First-principles data

| Crystal | System | Theory | Remark | Result |
|---|---|---|---|---|
| amorphous InGaZnO₄ cooled from the melt at 270 K/ps | O atom (neighbours Ga at 1.85 Å (which has 4 O), Ga at 2.01 Å (5 O), In at 2.08 Å (5 O)), defect-free, quenched sample 8, 1 eV broadening, energy scale calibrated to ZnO's measured peak | LAK with a full core hole on r²SCAN geometries | such values missed their lab check; a learned potential made the glass | photon energy at which the O K-edge absorption cross section first reaches 0.25 Mb 532.15 eV; center of mass of the O K-edge XAS spectrum between 528 and 548 eV 538.35 eV; photon energy of the 1st of 2 absorption maxima at the oxygen K edge 534.5 eV; E_peak (O K-edge XAS, 2nd of 2 peaks) 541.6 eV |
| amorphous mixed oxide of indium, gallium and zinc in the atomic proportions 1:2:1 | O atom (neighbours Ga at 1.86 Å (which has 4 O), Ga at 1.86 Å (5 O), In at 2.25 Å (6 O)), defect-free, quenched sample 7, 1 eV broadening, energy scale calibrated to ZnO's measured peak | LAK with a full core hole on r²SCAN geometries | such values missed their lab check; a learned potential made the glass | photon energy at which the O K-edge absorption cross section first reaches 0.25 Mb 532.31 eV; center of mass of the O K-edge XAS spectrum between 528 and 548 eV 538.62 eV; photon energy of the 1st of 2 absorption maxima at the oxygen K edge 533.7 eV; E_peak (O K-edge XAS, 2nd of 2 peaks) 537.4 eV |
| gallium zinc oxide (amorphous, 1 Ga per 2 Zn) | O atom (neighbours Ga at 1.86 Å (which has 4 O), Zn at 2.02 Å (3 O), Zn at 2.03 Å (5 O), Zn at 2.15 Å (4 O); 2.67 Å from the defect) at an O vacancy (charge 0; the missing O was bonded to 1 Ga and 3 Zn; nearest metals Zn at 1.5 Å, Ga at 1.7 Å, Zn at 2.2 Å, Zn at 2.2 Å and Zn at 3.3 Å), 1 eV broadening, energy scale calibrated to ZnO's measured peak | r²SCAN with half a core hole | such values missed their lab check; a learned potential made the glass | photon energy at which the O K-edge absorption cross section first reaches 0.25 Mb 531.53 eV; center of mass of the O K-edge XAS spectrum between 528 and 548 eV 538.88 eV; photon energy of the 1st of 2 absorption maxima at the oxygen K edge 535.6 eV; E_peak (O K-edge XAS, 2nd of 2 peaks) 537.8 eV |
| amorphous Ga₂O₃ | O atom (neighbours Ga at 1.85 Å (which has 4 O), Ga at 1.92 Å (5 O), Ga at 1.95 Å (5 O)), defect-free, quenched sample 8, 1 eV broadening, energy scale calibrated to ZnO's measured peak | r²SCAN with half a core hole | such values missed their lab check; a learned potential made the glass | photon energy at which the O K-edge absorption cross section first reaches 0.25 Mb 532.81 eV; center of mass of the O K-edge XAS spectrum between 528 and 548 eV 539.39 eV; photon energy of the 1st of 3 absorption maxima at the oxygen K edge 536.1 eV; E_peak (O K-edge XAS, 2nd of 3 peaks) 539.9 eV; hν at O K-edge XAS peak 3 of 3 542.2 eV |